Formula & Space group & Case & Theory & Remark & Result & experiment \\
\hline
KTlCl2 & P-3m1, trigonal & (10-10) face, 11.2 Å film & PBE+D4 & - & valence band maximum below the vacuum level 6.04 eV & - \\
HfTi3O8 & Pm, monoclinic & - & LDA & - & a-axis lattice constant 5.978 angstrom; cell parameter along the b axis 3.750 angstrom; cell length c 9.098 angstrom & - \\
lithium chloride & R-3m, rhombohedral & Zn substitutional on Li, under +1% of biaxial strain in the (111) plane, 1 in 16 & HSE06@PBE & - & calculated largest eigenvalue gap in the neighborhood of the Fermi level 4.366 eV; calculated occupied-unoccupied gap 1.024 eV; total spin moment per cell 0.998 μ_B; largest local spin magnetic moment μ_spin 0.424 μ_B & undoped LiCl (Fm-3m): band gap 9.5 eV (approximate, exciton absorption not clearly separated, optical absorption) \\
Al2InGa3AsN5 & P3, trigonal & - & AM05 & - & hole effective mass (harmonic mean over directions) 0.689 m_0 & - \\
Ir2Pd3 & Immm, orthorhombic & - & PBEsol & - & heat of formation 0.14 eV atom⁻¹ & - \\
Sc4Y2O9 & R3, rhombohedral & - & HSE06 & - & calculated largest eigenvalue gap in the neighborhood of the Fermi level 5.353 eV; calculated occupied-unoccupied gap 5.353 eV & - \\
hafnium titanate & Pc, monoclinic & neutral Ti on the Hf site, 24-atom cell, from the pure elements & LAK & doubtful: it includes the strain energy of another functional's geometry & defect formation enthalpy ΔH_f 1.93 eV & - \\
zirconium titanate & I41/a, tetragonal & - & rigid-ion Morse (force field) & - & cell volume per atom 11.0 Å^3/atom & - \\